HSE06 on r²SCAN geometries predicts that a Ga atom (bonded to 5 O at 1.89 to 1.97 Å) in In-Ga-O in the amorphous phase (In:Ga at. ratio 1:2) (sample 3, generated by quenching, no defect introduced) (remark: such values missed their lab check; a learned potential made the glass) has a C_Q(⁷¹Ga) of -10.1 MHz.

CCSD(T) with measured sublimation enthalpies predicts that the reaction CuI(g) → Cu(s) + 1/2 I2(g) has a ΔrH(298 K) of -1.35 eV.

DFT (r2SCAN) predicts that the Ti-N pair (Ti on Rh's site and interstitial N) in Rh in Fm-3m (108-site supercell, 2.03 Å apart, sharing 4 host neighbours, N beside 5 Rh) has a minimum N-Rh distance of 1.99 Å.

r²SCAN ΔSCF on r²SCAN+rVV10 geometries predicts that a Cl atom (bonded to Ti; one of 4 alike) of intact adsorbed TiCl4 on AlN(10-10), with one OH on each top Al and one H on each top N (coverage 1.08 per nm²) (remark: not checked against measurements; the surface is metastable, as it has a lower form) has a Cl 2p3/2 XPS chemical shift referenced to the Cl atom bonded to Ti in the free TiCl₄ molecule of -3.01 eV, a Cl 2p3/2 CLS in the initial-state approximation, relative to Cl bonded to Ti in isolated TiCl₄ molecules of -1.89 eV and a Cl 2p3/2 BE shift due to final-state effects, referenced to Cl bound to Ti in TiCl₄ vapor of -1.12 eV.

rev-vdW-DF2 gives the dissociation of adsorbed CH₃N(CH)CH₂ into adsorbed CH₃NCH₂ and CH on the Al-terminated NiAl(100) surface a C–N distance in the transition state, breaking bond of 2.53 Å, an absolute value of the transition-state imaginary frequency, frozen slab of 247 cm-1, a Q_ads^TS (Bader, net) of -2.65 e and a ZPE correction to Ea,fwd of -0.12 eV.

optB88-vdW//rev-vdW-DF2 predicts that TaCl* → Ta* + Cl* on Al₃Ta(110), Al termination, I precoverage 2.9 nm⁻² (1.4 nm² of surface per periodic cell) (remark: this method puts whole depositions too far uphill; an adsorbed state may be short-lived) has an energy change of the surface reaction, each species adsorbed on its own of 0.11 eV.

r²SCAN+rVV10 on rev-vdW-DF2 geometries gives an ordered monolayer of the amine C10H6F17N (R-NH2 → RNH2*, R = 1H,1H,2H,2H-perfluorodecyl) on bare tetragonal SrTiO3(001), SrO-ended (1.65 molecules per nm², 1 per cell) (remark: this kind of calculation missed its lab check; such changes were mostly too negative) a coating-induced work function change Δφ from the vacuum level shift under flat-band conditions of 0.15 eV.

HSE06 ΔSCF on r²SCAN+rVV10 geometries gives a C atom (bonded to H and 3 F) of intact adsorbed CHF3 on bare monoclinic-phase ZrO₂ (1̄11) substrate (θ = 0.75 nm⁻²) (remark: not checked against measurements; less sure, as electrons probably drifted into a level that the hole pulls down) a shift in carbon 1s binding energy from that of carbon bonded to H and 3 F in CHF₃ vapour of -1.16 eV.

binary-encounter-Bethe (BEB) theory on G0W0 levels//ωB97X-D3(BJ) gives gaseous GeCl2(NH3) (name: amminedichlorogermanium) (remark: not checked against measurements) a rate coefficient for ionization by electron impact (Maxwell–Boltzmann distribution, k_BT_e = 2 eV) of 5.2e-16 m³/s, a rate coefficient for ionization by electron impact (Maxwell–Boltzmann distribution, k_BT_e = 3 eV) of 4e-15 m³/s, a rate coefficient for ionization by electron impact (Maxwell–Boltzmann distribution, k_BT_e = 5 eV) of 2.4e-14 m³/s and a rate coefficient for ionization by electron impact (Maxwell–Boltzmann distribution, k_BT_e = 10 eV) of 1.1e-13 m³/s.

hybrid DFT (HSE06) predicts that an O vacancy near the interface of SiO₂ on the ±c polar faces of 4H-SiC (5.2 Å into the amorphous SiO2 from interface 1, the Si face, (0001), of 4H-SiC against SiO2, total charge 0, reaction: Si-Si + NH3 → Si-NH2 + H-Si) (remark: one path at one site in one model; an end point may not be fully relaxed; not checked against measurements) has a transition-state energy, ETS, with the bare neutral site and NH₃ in the gas phase as the energy zero of 1.03 eV and an EFS relative to neutral site + NH₃(g) of -1.26 eV.

RPBE//rev-vdW-DF2 gives CH₃CH₂O/Ru(0001) with 2.5 acac nm⁻² preadsorbed (1.59 nm² cell, acac: acetylacetonate) (remark: the same calculation in rev-vdW-DF2 missed its lab check on clean surfaces; an adsorbed state may be short-lived; the clean surface's cell may differ in width) a coverage-induced change in adsorption energy from the clean surface (positive if weaker) of 0.46 eV.

DFT-PBEsol gives the band of the C-N stretch of N bonded to C and Mo (mixed with the rock of CH3 bonded to C; skeletal bend at C bonded to three C and N; the 2nd highest in wavenumber of 3 such; one mode per cell) at the reacting site after the step Si-H* + Mo(NtBu)2(NMe2)2 → Si-Mo(NtBu)2(NMe2)* + HNMe2 on Si(100)-(2×1), with one H on each dimer atom (1.2 nm² cell) (remark: not checked against measurements; the product may have lower forms) an IIR per cell (E ⊥ surface) of 0.0 km/mol.

hybrid DFT (HSE06) predicts that Co on Y's site in cubic Y2O3 in Ia-3 (charge +2, spin 3, on the Y site with 6 O at a mean 2.28 Å, about C1 symmetry, nucleus: O with 1 Co at 1.84 Å and 3 Y at 2.45 to 2.64 Å, 1.84 Å from the atom with the most spin) (remark: a lower, rearranged state exists) has a ¹⁷O isotropic hyperfine coupling constant of -14.1 MHz, a ¹⁷O anisotropic HFCC A_aniso (A∥ = A_iso + 2A_aniso) of 2.45 MHz, an e²qQ/h for ¹⁷O of -2.88 MHz, a quadrupolar asymmetry parameter ηQ of 0.68, an atomic spin population (Voronoi partitioning) of 0.496 electrons and a s contribution to the site's PAW-sphere spin magnetisation of 0.013 electrons.

DFT (r2SCAN) predicts that a Zn atom (bonded to 4 O; 2.81 Å from the defect) at an O vacancy (charge +2; the missing O was bonded to 1 Ga and 2 Zn; nearest metals Zn at 2.2 Å, Ga at 2.7 Å, Zn at 2.8 Å, Zn at 3.0 Å and Ga at 3.5 Å) in a-InGaZnO₄ cooled at a rate of 3 × 10¹² K/s (remark: such values missed their lab check; a learned potential made the glass; includes a lasting rearrangement of the glass) has a ⁶⁷Zn quadrupolar coupling constant C_Q of -12.1 MHz and a ηQ of 0.84.

optB88-vdW//rev-vdW-DF2 gives CHOH adsorbed on Mo(110) precovered with 1.8 CH2CHCHCH2 per nm² (1.12 nm² cell) (remark: the same calculation in rev-vdW-DF2 missed its lab check on clean surfaces; the layer has a lower arrangement that the search missed) a formation energy relative to CH₄(g), H₂O(g) and H₂(g) of 1.09 eV.

HSE06 on r²SCAN geometries predicts that an In atom (bonded to 4 O at 2.03 to 2.12 Å) in amorphous 10:1:1 indium-gallium-zinc oxide (sample 6, generated by quenching, no defect introduced) (remark: such values missed their lab check, which had only other elements; a learned potential made the glass) has a QCC C_Q for In-115 of -246 MHz.

DFT (r2SCAN) gives diffusion of interstitial iron in MoC in No. 187 a QB(Fe, TS) from Bader charge analysis of 0.04 e, a magnetic moment of Fe at the transition state of 1.43 μ_B, a transition-state relaxation volume of 12.8 Å^3, a shortest Fe-C interatomic distance at the saddle point of 1.92 Å and a shortest Fe-Mo interatomic distance at the saddle point of 2.26 Å.

DD-r²SCAN gives the point defect Pt_Ga in GaP (ground-state configuration in each charge state) (remark: the spin is unsure; not checked against measurements) a lowest principal value of the elastic dipole tensor for q = +1, EF = E_VBM (positive = expansive) of -4.5 eV, an intermediate principal value of the elastic dipole tensor (positive = expansive) for charge state +1, Fermi level at the VBM of -4.5 eV and a P1 in the +1 charge state for EF = Ev (elastic dipole principal values ordered P1 ≥ P2 ≥ P3, positive for dilatation of the crystal) of 6.1 eV.

DFT (r2SCAN) gives c-BN:Mg (F-43m) with Mg_B on 3.12% of B sites, 2.7×10²¹ cm⁻³ (non-SOC calculation, ordered array of neutral impurities, host at its undoped r2SCAN lattice constants) (remark: not checked against measurements; its carriers are neither clearly free nor bound; the valence band edge is ill-defined) a theoretical VBM-referenced mean energy of the in-gap impurity band (IB) for minority spin of 0.16 eV, a theoretical bottom of the in-gap minority-spin impurity band, measured from the valence band maximum of 0.05 eV, a theoretical minority-spin in-gap impurity band maximum above the valence band edge of 0.34 eV, an electron filling of the in-gap impurity band (minority spin) of 53 %, a Mg character of the minority-spin in-gap impurity band of 5 % and a contribution from the neighbours of Mg to the impurity band in the band gap (minority spin) of 41 %.

r²SCAN molecular dynamics predicts that the recoil ejection of Cl from the surface of hydroxylated monoclinic HfO2(001), with 7.6 bridging OH per nm², then modified (added HCl: 5.7 per nm²) (kick along the outward normal to the Cl atom, which has no covalent bonds to the surface and is outermost, 1.06 nm² cell at 0 K) (remark: not checked against measurements) has an outward kinetic energy of escaped chlorine (estimated, 5.597 eV recoil) of 0.16 eV and an outward kinetic energy of escaped chlorine (estimated, 8.035 eV recoil) of 2.58 eV.

DFT (r2SCAN) gives an extra Rh atom in amorphous TiO2 (charge +3, mean over cells) (remark: not checked against measurements; a learned potential made the glass) an Em for migration 10 Å away from the lowest-energy site of 3.26 eV.

harmonic transition-state theory on rev-vdW-DF2 predicts that surface decomposition of CH₂CCH* to CH₂CC* + H* on the Al termination of Ni₂Al₃(101̄1) (remark: this method missed its lab check on barriers) has a log10 of the rate constant of the forward reaction in s⁻¹ at 200 °C of -1.8, a log10 of the rate constant of the forward reaction in s⁻¹ at 300 °C of 0.9, a log10 of the rate constant of the forward reaction in s⁻¹ at 400 °C of 2.8 and a log10 of the reverse rate coefficient in s⁻¹ per surface site at 300 °C, for unit coverages of the reacting species of 4.1.

ωB97M-V//ωB97X-D3(BJ) gives the gas-phase ligand exchange Co(Me-amd)2 + BH3 → CoH(Me-amd) + BH2N(C(CH3)(NCH3))(CH3) (Me-amd: N,N'-dimethylacetamidinate) an Eckart transmission coefficient for the highest-energy transition state at 100 °C of 1, an Eckart transmission coefficient for the highest-energy transition state at 200 °C of 1, an Eckart transmission coefficient for the highest-energy transition state at 300 °C of 1 and an Eckart transmission coefficient for the highest-energy transition state at 400 °C of 1.

CCSD(T)//ωB97X-D3(BJ) gives the FeBr(CO)₂⁻ + CO channel of dissociative attachment to FeBr(CO)₃ in the gas phase (remark: not checked against measurements; some of this molecule's thresholds have a large triples correction; a ground state's spin is unsure) a minimum energy thermochemically required for the reaction at 0 K of -1.24 eV.